Computed values

We ran r²SCAN+rVV10 on the tetragonal (P42/nmc) phase of Hf₀.₅Zr₀.₅O₂ doped with Sr on 6.25% of cation sites, with 3.12% of the O sites vacant for charge compensation (clamped to the polar phase's (001) plane at +2% biaxial strain, in its own lowest orientation, one quasi-random Hf15Zr15Sr2O62 cell) (remark: the tetragonal cell is distorted, and is tetragonal only on average) and found that its mean net Bader charge of Sr is 1.61 e, its mean net Bader charge of Hf is 2.72 e, its mean net Bader charge of Zr is 2.69 e and its mean net Bader charge of O is -1.36 e.